Computed values

Task: estimate the r²SCAN with spin–orbit coupling result for BaAu (space group Pnma, #62) (relaxed using the r2SCAN functional, b the shortest axis and a the longest).
Answer: areal ballistic conductance for transport normal to the (111) plane 0.250 ×10¹⁵ S/m²